{"formula": "sinoite (Si2N2O)", "case": "Zn incorporated on the Si sublattice (Zn_Si), charge 0, spin 1, about C1 symmetry, nucleus: N with 2 Si at 1.73 to 1.74 Å and 1 Zn at 1.99 Å, with the most spin, mean of 2 alike", "xc": "HSE06", "smallest-magnitude principal value of the ¹⁴N hyperfine tensor [MHz]": -4.96, "principal component of A(¹⁴N) with the second-largest magnitude [MHz]": -5.78, "largest-magnitude principal value of the ¹⁴N hyperfine tensor [MHz]": 50.2, "part of the ¹⁴N hyperfine constant a_iso due to core-electron spin polarization [MHz]": -18.5}
{"formula": "beta-Si3N4", "sg": "P63/m", "case": "Si self-interstitial (Si_i), charge +1, spin 1/2, about S6 symmetry, nucleus: N with 3 Si at 1.73 to 1.74 Å, 3.25 Å from the atom with the most spin, mean of 6 alike", "xc": "HSE06", "smallest-magnitude principal value of the ¹⁴N hyperfine tensor [MHz]": 1.58, "principal component of A(¹⁴N) with the second-largest magnitude [MHz]": 1.61, "largest-magnitude principal value of the ¹⁴N hyperfine tensor [MHz]": 3.85, "part of the ¹⁴N hyperfine constant a_iso due to core-electron spin polarization [MHz]": -0.61}